Calculated properties

| compound | space group | case | theory | remark | result |
|---|---|---|---|---|---|
| LaCeCuO4 | Cmcm | - | DFT (PBEsol) | - | spin polarisation near the Fermi level 48.42 %; largest spin moment on one atom 0.444 μB |
| (110) Hf$_2$MnIr surface | P4/mmm | thickness t = 9.0 Å | r2SCAN meta-GGA | - | spin polarisation near the Fermi level -28.56 %; largest spin moment on one atom 3.785 μB |
| CrSnO$_2$ | P6$_3$/mmc | - | DFT (PBEsol) | - | spin polarisation near the Fermi level 45.83 %; largest spin moment on one atom 2.550 μB |
| VPd | Pnma | (110) surface, 5.9 Å film | r2SCAN meta-GGA | doubtful | spin polarisation near the Fermi level 11.55 %; largest spin moment on one atom 2.453 μB |
| VMo$_2$S$_4$ | P$\bar{1}$ | Cr dopant on a vanadium site (Cr$_{V}$), on 1 of 4 sublattice sites | DFT (PBEsol) | - | spin polarisation near the Fermi level -5.08 %; net spin moment of the cell 0.656 μB; largest spin moment on one atom 2.293 μB |
| Ho$_2$Fe$_6$BC$_3$ | P$\bar{6}$m2 | - | HSE06 hybrid DFT | - | spin polarisation near the Fermi level -59.44 %; largest spin moment on one atom 3.715 μB |
| spinel Mg$_2$VO$_4$ | - | Au dopant on a vanadium site (Au$_{V}$), on 1 of 4 sublattice sites | GAM | doubtful | spin polarisation near the Fermi level 50.22 %; net spin moment of the cell 1.091 μB |
| V2TiMoO8 | #71 | (001)-oriented surface, 9.8 Å film | r2SCAN meta-GGA | doubtful: the cell may not be fully relaxed | spin polarisation near the Fermi level 71.33 % |
| Li$_2$CuRhO$_4$ | P2/m | Au dopant on a Cu site (Au$_{Cu}$), on 1 of 4 sublattice sites | r2SCAN meta-GGA | - | spin polarisation near the Fermi level -31.70 %; largest spin moment on one atom 0.608 μB |
| NbMoSeTe$_3$ | P3m1 | - | optB86b-vdW | doubtful: a missing or small moment may come from starting with too little spin, or none | spin polarisation near the Fermi level -0.24 %; largest spin moment on one atom 0.030 μB |
| (110) ordered Hf$_{2.5}$Zr$_{0.5}$Co$_2$ surface | P4/mmm | thickness t = 8.9 Å | r2SCAN meta-GGA | doubtful | spin polarisation near the Fermi level 2.67 % |
| Ba$_3$Fe$_2$InO$_9$ | P$\bar{3}$m1 | neutral vacant Fe site (Va$_{Fe}$), 30-atom supercell | MS-B86bl | doubtful | spin polarisation near the Fermi level -42.58 %; net spin moment of the cell 10.36 μB |